DFT results

orthorhombic PtAg₃Cu₄ in No. 25 ((010)-plane biaxial strain: +0.75%) was studied in DFT-r2SCAN, where its longest distance from Pt to its first shell of neighbours equals 2.839 Å and its strain normal to the (010) plane equals -0.981 %. Within DFT-PBEsol, rhombohedral BiGaO₃ in No. 167 is found to have a formation energy of -1.57 eV per atom. Within rev-vdW-DF2, SbSBr in P3m1 is found to have a median energy of the optical transitions of 3.616 eV. Within DFT-r2SCAN, orthorhombic RuP (ruthenium monophosphide) in No. 62 (P = 8 GPa) is found to have a reflectance at 589 nm of 45.58 %, a refractive index at 589 nm of 4.074, an extinction coefficient at 589 nm of 2.049, a refractive index at 193 nm of 2.701 and an extinction coefficient at 193 nm of 2.503. orthorhombic SrAu₂Ga₂ in No. 70 (in the SrRh₂Ga₂ lattice) was studied in HSEsol, where its calculated band gap equals 0.00 eV. orthorhombic ZrIr in No. 51 was studied in vdW-DF3-opt2, where its calculated band gap equals 0.00 eV. triclinic C₁₀H₂₄Cu₂N₄O₈ in No. 2 (P = 4 GPa) was studied in HSE06+D3(BJ) (remark: not the ground state; doubtful), where its mean electron effective mass equals 6.22 electron masses. Within TASK, KBaHgSb in P-43m (remark: doubtful) is found to have a mean electron effective mass of 1.21 electron masses. Within rVV10, C17H10FN3O2 in P-1 (at 4.5 GPa) is found to have a lowest optical phonon at the zone centre (negative if imaginary) of 43.56 cm⁻¹. trigonal Ni₃In₂ in No. 164 was studied in SG4, where its density of states within about 0.2 eV of the Fermi level equals 0.829 states/eV per atom. trigonal MgBeHg₂Te₄ in No. 156 was studied in PET-MAD-S 1.6 (machine-learned potential), where its formation energy equals -0.43 eV per atom. triclinic Na₃Cu₃P₂Se₂S₆ in No. 1 was studied in HLE16 (remark: doubtful), where its mean electron effective mass equals 0.81 electron masses. orthorhombic Co₄IrPtNi₂Al₈ in No. 42 was studied in DFT-r2SCAN, where its density equals 8.104 g/cm³, its mean distance to the nearest neighbour equals 2.464 Å, its lattice constant a equals 5.840 Å, its lattice constant b equals 8.200 Å, its lattice constant c equals 16.37 Å and its mean distance from the Co site to its first shell of neighbours equals 2.600 Å. monoclinic MgCd₂Te₃ in No. 5 ([100]–[010] shear strain: +1.5%) was studied in HISS+SOC, where its calculated smallest direct gap equals 1.792 eV and its hole mass (harmonic mean over directions) equals 0.384 m_e. Within DFT-HSE06, monoclinic Ba₂SrO₃ in No. 12 (C2/m atomic arrangement) is found to have an energy relative to the Immm order of -0.327 meV/atom. CB4Cl6O in R3m was studied in DD-RSH-CAM, where its calculated band gap equals 7.74 eV. Within DFT-r2SCAN, monoclinic Mg₆Zn₃HgS₂Te₈ in No. 8 ((100)-plane biaxial strain: -1%) is found to have an energy relative to the unstrained cell of 1.471 meV/atom and a mean in-plane stress, positive in tension of -0.794 GPa. tetragonal MgZnGeSiAs₄ in No. 82 was studied in DFT-r2SCAN, where its volume equals 23.0 Å³ per atom. monoclinic SnGePb₄ in No. 8 was studied in PET-OMAD-S (machine-learned potential), where its volume equals 36.9 Å³ per atom. orthorhombic SnIr₃O₈ in No. 71 was studied in DFT-r2SCAN, where its density of states within about 0.4 eV of the Fermi level equals 0.448 states/eV per atom. rhombohedral CdAlSbS in No. 160 was studied in DFT-r2SCAN, where its calculated smallest direct gap equals 0.645 eV. cubic AsS₂ in No. 205 was studied in DFT (LDA) (remark: doubtful: it includes the strain energy of another functional's geometry), where its formation energy equals 0.07 eV per atom. cubic Ga₄As₃N in No. 221 was studied in DFT-PBEsol, where its volume equals 16.7 Å³ per atom. Within PBEsol+D3(BJ), triclinic Li₂HPSe₄ in No. 1 is found to have a hole mass (harmonic mean over directions) of 1.218 m_e. tetragonal Cs₃OsO₄ in No. 139 was studied in DFT-PBEsol, where its calculated band gap equals 0.00 eV. CaF2-type platinum dialuminide was studied in DFT (LDA), where its density of states within about 0.2 eV of the Fermi level equals 0.390 states/eV per atom and its mean Fermi velocity equals 10.06 10⁵ m/s. Within DFT-HSE06, Sr3Ga3Ge2TaO14 in P321 (+3% biaxial strain in the (0001) plane, other dimensions held) is found to have a mean distance to the nearest neighbour of 1.908 Å, a shortest distance from Ge to its first shell of neighbours of 1.715 Å and a longest distance from Ge to its first shell of neighbours of 1.777 Å. Within DFT-PBEsol, MoCrGaC in P-3m1 is found to have a density of states within about 0.2 eV of the Fermi level of 0.761 states/eV per atom, a shear modulus (Hill average) of 106.4 GPa, a Young's modulus (Hill average) of 270.6 GPa, an elastic constant C11 of 301.1 GPa, an elastic constant C12 of 96.25 GPa and an elastic constant C13 of 166.4 GPa. monoclinic NbW₂Mo₄ in No. 12 (P = 4 GPa) was studied in DFT-PBEsol, where its volume equals 15.5 Å³ per atom. tetragonal BePb₄S₃Se₂ in No. 139 was studied in DFT-r2SCAN, where its mean electron effective mass equals 0.43 electron masses. orthorhombic Y₂S₃ (yttrium sulfide) in No. 70 ((001)-plane biaxial strain: -2%) was studied in DFT-HSE06, where its calculated smallest direct gap equals 2.631 eV. As measured, unstrained Y2S3 (monoclinic, P21/m) has a band gap of 2.58 eV. rhombohedral TlRhS₂ in No. 160 was studied in BEEF-vdW, where its volume equals 21.3 Å³ per atom.